Crystal	System	Functional	Remark	Stable charge state across the band gap of monolayer WS2 [e]
W replacing Hf near the interface of amorphous HfO2 on a single WS2 layer	2.3 Å into the amorphous HfO2 from interface 1, at a site bonded to 6 O	HSE06+D3(BJ)	one site in one model; shallow levels aren't counted	2